First-principles data

At the DFT (r2SCAN) level, Hf substituting for Zr in Zr3Au3Cu2 (P-62m) (1 in 9) shows a DOS near EF (about ±0.4 eV) of 0.829 states/eV per atom.
According to r²SCAN+D3(BJ), a two-dimensional (2D) nanosheet of Sn₃TeSe₈ (No. 166) (1 layer) has a mean distance to the closest neighbouring atom of 2.723 Å, a vertical distance between the top and bottom atoms of 3.218 Å and a lattice parameter along the a axis of 7.696 Å.